W hopping between interstitial positions in wurtzite gallium nitride (path: the lowest for long-range travel within one plane, charge +3) was studied in r2SCAN (remark: a rival form or path lies close; the supercell may bias an open shell's anisotropy; it may have changed its form; not checked against measurements), where its migration barrier at -2% biaxial strain in the (001) plane equals 1.385 eV.
the thermal ALD cycle Rh(CH2CHCH2)(CO)2 → purge → Al(CH3)3 → purge → H2 → purge for RhAl on the Al/Rh-terminated (110) surface of RhAl (doses: 10 Pa for 2 s then 100 Pa for 10 s then 100 Pa for 10 s, with 5 s purges) was studied in a mean-field microkinetic model on optB88-vdW//rev-vdW-DF2 (worse than guessing on published processes) (remark: this model missed its lab check; the model has no sink for the precursor's carbon, so any that stays limits growth; self-limited growth, off the film's composition; the amount may depend on the film's assumed reach), where its net Al growth per cycle (400 °C) equals 18 atoms/nm² and its net Rh growth per cycle (400 °C) equals 8.2 atoms/nm².
Within HSE06, an O atom (bonded to 2 Si at 1.64 to 1.65 Å with an angle of 167°; 2.6 Å into the amorphous SiO2 from the Si/SiO2 interface at the channel's lower face) in a stack of Hf0.5Zr0.5O2-on-SiO2 dielectric stack on the (001) surface of silicon (remark: one small model of the interface) is found to have an intrinsic-atomic-orbital (IAO) charge of O (ground state) of -0.92 e.
a Ga vacancy near the interface of Al2O3 on GaN(0001) (6.1 Å into GaN from interface 1, Ga-polarity (0001) face of GaN touching Al2O3, 4 bonds to N) was studied in HISS (remark: one site in one model; the same calculation in HSE06 missed its lab check), where its effective correlation energy U (charge -1) equals 0.62 eV and its effective correlation energy U (charge -2) equals 0.41 eV.
Within rev-vdW-DF2, the band of the umbrella of SiH3 bonded to Ge (one mode per cell) at the reacting site after the step SiH4(g) → SiH3* + H* (at neighbouring atoms of two dimers in one row (bare Si and bare Ge)) on pristine Si(001)(2×1) (simulation cell of 2.4 nm²) (remark: the product may have lower forms) is found to have a harmonic wavenumber of 821 cm-1.
Within PBEsol on HSE06 geometries, a pair made of Cl on the C site and a Si monovacancy (Cl_{C}–V_{Si}) in 4H-silicon carbide (4H polytype, charge +2, spin 3/2, on the hexagonal site of Si and the quasi-cubic site of C, about Cs symmetry, nucleus: Si with 4 C at 1.85 to 1.89 Å, 1.85 Å from the atom with the most spin, mean of 2 alike) (remark: a state with opposed spins is lower; the ground state is unsure) is found to have a net spin on the atom (in its Voronoi cell) of 0.015 electrons.
the gas-phase ion-pair formation e⁻ + HfEt(NMe2)2 → Hf(NMe2)2⁺ + C2H5⁻ + e⁻ was studied in B2GP-PLYP-D3(BJ)//ωB97X-D3(BJ) (remark: not checked against measurements), where its thermochemical threshold energy at 0 K equals 8.74 eV.
An ordered monolayer of the carboxylic acid C3H6O2 (R-COOH → RCOO* + H*, R = ethyl, H* on a surface anion) on bare anatase TiO2(101) slab was studied in BEEF-vdW on rev-vdW-DF2 geometries (remark: not checked against measurements; a small difference, which magnifies errors), where its reaction energy per added molecule (on going from 2.58 to 3.45 per nm², negative if favourable) equals -1.2 eV.
Within r2SCAN, an O atom (bonded to 2 In and 1 Zn; 2.76 Å from the defect) at an O vacancy holding one H (charge -1; as H on metal; the missing O was bonded to 2 In and 1 Zn; nearest metals In at 2.0 Å, In at 2.1 Å, Zn at 2.7 Å, Zn at 3.5 Å and In at 3.6 Å) in reduced-density amorphous InGaZnO4 (ρ = 5.53 g cm⁻³) (remark: not checked against measurements; a learned potential made the glass; it may ionize in a larger cell; metals trap two of the electrons, and in HSE06 such forms are almost never as stable as charge +1; without the cell's charged background, about 0.2 eV higher per unit of positive charge; with the core hole its sign may differ) is found to have an initial-state O 1s binding-energy shift (relative to its element's mean in the defect-free film) of -0.22 eV and an initial-state O 1s binding-energy shift (relative to the same atom without the defect) of 0.20 eV.
half-Heusler MgCuSn was studied in PBEsol + Boltzmann transport with electron-phonon scattering (remark: the same calculation in r2SCAN missed its lab check), where its phonon-limited resistivity at 295 K equals 5.44 μΩ cm and its electron mean free path at 295 K, as ρλ over the phonon-limited resistivity equals 19.5 nm.
pyridine adsorbed on β-Si3N4(0001) with 6.0 NH2 and 6.0 NH per nm² (0.67 intact molecules per nm²) was studied in r2SCAN+rVV10 (remark: not checked against measurements), where its adsorption energy (negative if bound) equals -0.42 eV.
A surface Si atom (bonded to 3 O, and to C of the adsorbate; 2.3 Å below the adsorbate-free surface's top heavy atom) beside reacted CO (turned into C2H3O (with CH3 from the slab, on Si)) on SiO2(101) (α-cristobalite, 4.9 Si–CH3 nm⁻²) (at a coverage of 0.61/nm²) was studied in HSE06 ΔSCF on r2SCAN+rVV10 geometries (remark: its lab check passed, but had no case like this; other products may be lower), where its core-level Si 2p3/2 binding energy (from the vacuum level of the adsorbate-free surface, calibrated to one measured line) equals 107.16 eV and its core-level Si 2p3/2 binding-energy shift (relative to the substrate's own line) equals -0.30 eV.
Within HSE06, H-decorated O vacancy near the interface of amorphous HfO2 on amorphous InGa3Zn2O8 (5.8 Å deep in a-HfO2, measured from interface 1) (remark: one site in one model; a lower structure may be missing; the passivant doesn't stay bonded at the defect; not checked against measurements) is found to have a passivation reaction energy (negative if exothermic) exchanging atoms with H2 molecules (Fermi level at mid-gap of amorphous InGa3Zn2O8) of -2.05 eV.
Within DD-r2SCAN, Cd on Hf's site in monoclinic HfO2 (P21/c) (net spin 2 μB at charge +2 and 1 μB at charge +1) (remark: the same atoms are lower as another defect; from an extrapolated curve; such values missed their lab check) is found to have a relaxation energy (charge +2, from the geometry of charge +1) of 1.10 eV and a Huang Rhys factor (charge +2, from the geometry of charge +1) of 35.
An O atom (bonded to 3 Ga; 2.64 Å from the defect) at an O vacancy (charge +2; the missing O was bonded to 3 In and 1 Ga; nearest metals Ga at 2.1 Å, In at 2.2 Å, In at 2.6 Å, In at 2.6 Å and Ga at 3.3 Å) in a-InGaO (In:Ga = 2:1) was studied in LAK on r2SCAN geometries (remark: such values missed their lab check; a learned potential made the glass), where its quadrupole coupling C_Q of ¹⁷O equals 4.43 MHz.
Within r2SCAN-D4//ωB97X-D3(BJ), the gas-phase dissociative electron attachment e⁻ + SnCl2I → SnCl2 + I⁻ (remark: not checked against measurements) is found to have a thermochemical threshold energy at 0 K of -2.06 eV.
gaseous MoCl3(NCMe) (name: (acetonitrile)trichloromolybdenum) was studied in binary-encounter-Bethe (BEB) theory on Hartree-Fock orbitals with an ωB97M-V threshold (remark: not checked against measurements; Hartree-Fock's electronic state may differ from DFT's), where its electron-impact ionization rate coefficient (Maxwellian electrons, kT = 2 eV) equals 5.2e-16 m³/s, its electron-impact ionization rate coefficient (Maxwellian electrons, kT = 3 eV) equals 4.1e-15 m³/s, its electron-impact ionization rate coefficient (Maxwellian electrons, kT = 5 eV) equals 2.7e-14 m³/s and its electron-impact ionization rate coefficient (Maxwellian electrons, kT = 10 eV) equals 1.4e-13 m³/s.
wurtzite AlN co-doped with Zn (8.33% of cation sites) and Ti (8.33% of cation sites) ((0001) epitaxial film, +3% biaxial strain, alloy modeled by one Al40Zn4Ti4N48 SQS) was studied in r2SCAN+rVV10 (remark: this method missed its lab check), where its electromechanical coupling kt² equals 18.9 %.
Within rev-vdW-DF2//r2SCAN+rVV10, AlMe3 adsorbed on Si0.5Ge0.5(100)-(2×1), with one Cl on each dimer atom (coverage 0.82 per nm², reacted: split into AlC2H6Cl (with Cl from the surface, on Cl) and CH3 (on Si), 1 Al-C bond opened) (remark: not checked against measurements; one random arrangement of the alloy; counts from the monomer, though the vapour can be largely dimers; other products may be lower) is found to have a reactive adsorption energy from the gas (negative if exothermic) of -1.50 eV.
O at an interstitial site (O_{i}) in silicon carbodiimide nitride (Aea2) (with Δμ_O = -3.17 eV relative to the elemental phase) was studied in r2SCAN with HSE06 band edges (remark: a lower state may be missing; the host itself is unstable; the chemical potentials are unsure; not checked against measurements), where its formation energy with Fermi level at valence band top (charge 0) equals 3.65 eV, its formation energy with Fermi level at valence band top (charge -1) equals 6.51 eV, its formation energy with Fermi level at valence band top (charge -2) equals 9.32 eV and its formation energy with Fermi level in mid gap equals 3.54 eV.
one arsenic atom incorporated on the cobalt sublattice of CoSi2 at 3.8 Å below the silicon-terminated (111) face was studied in rev-vdW-DF2 (remark: this method missed its lab check on pure metals; the thin clean slab is slightly more stable with its upper planes slid), where its substitution energy (As taken from gaseous AsH3 minus 3/2 H2, Co returned to ferromagnetic solid Co) equals 1.46 eV.
Within r2SCAN, a Zn atom (bonded to 4 O and 1 H; to 5 O without the defect; 1.77 Å from the defect) at interstitial H (charge -1; as H on metal; nearest metals Zn at 1.7 Å, Zn at 1.8 Å, In at 2.6 Å, In at 2.9 Å and Ga at 3.0 Å) in non-crystalline In–Ga–Zn oxide with [In]:[Ga]:[Zn] = 5:1:6 (remark: such values missed their lab check; a learned potential made the glass; usually not the lowest form at this charge) is found to have a quadrupole coupling C_Q of ⁶⁷Zn of 13.0 MHz and a field-gradient asymmetry η of 0.73.
O-site vacancy in amorphous quaternary In–Ga–Zn–O, In:Ga:Zn = 2:3:1 (mean over 4 sites with 2 In + 1 Ga + 1 Zn around the O site, Fermi level at the conduction band minimum, against ½O2) was studied in HSE06 (remark: a learned potential made the glass; not checked against measurements; some of its traps are shallow in r2SCAN, and may ionise in a larger cell), where its formation energy (charge 0) equals 3.26 eV.
Within B2GP-PLYP-D3(BJ)//ωB97X-D3(BJ), the V(OH)3⁻ + OH channel of dissociative attachment to V(OH)4 in the gas phase (remark: not checked against measurements) is found to have a thermochemical threshold energy at 0 K of 3.12 eV.